1. Mg₂₃ZnSb₄As₄N₈ (Amm2, orthorhombic): derived from a search for surface states (r2SCAN) (remark: may differ on a face or cut of like energy) surface-to-bulk band gap ratio (semilocal DFT) 100 %
2. Ga₂Si₂O₇ (P2₁/c, monoclinic): derived from a search for surface states (r2SCAN) (remark: may differ on a face or cut of like energy; a learned potential puts a cut that couldn't be used 0.24 J/m² lower) surface-to-bulk band gap ratio (semilocal DFT) 92 %